With PBEsol on r²SCAN+rVV10 geometries, we obtain for an isolated slab with 5 metal-atom layers built from bulk Fm-3m HfO2 in the (111) orientation (2 × (O → 2 F) per face per cell, cell area 44 Å²) (remark: not checked against measurements; the film left that phase as it relaxed, and what it became depends on the search) a surface excess energy per unit area, averaged over the top and bottom surfaces and referenced to the crystal and free HF and H2O at 0 K of -0.550 J/m^2, a relative energy (references: monoclinic P21/c bulk, free HF and free H2O, 0 K) of 52.5 meV per cation and an absolute electrostatic potential energy difference between the vacuum regions on either side of the slab of 0.00 eV.
With PBEsol on r²SCAN+rVV10 geometries, we obtain for a polar o-phase (Pca21) Hf0.5Zr0.5O2 (001) film with 6 layers of metal ions and vacuum on both sides (alternating hafnium and zirconium planes, polar c axis, 1 H2O taken up for every 26 Å² of each face, faces designated by the polarization as cut) (remark: not checked against measurements; the film left that phase as it relaxed, and what it became depends on the search) a surface excess energy per unit area relative to the parent crystal and gaseous H2O at 0 K, averaged over both sides of 0.390 J/m^2 and a ΔE vs. bulk m-phase (P21/c) and free H2O at 0 K of 163.1 meV per cation.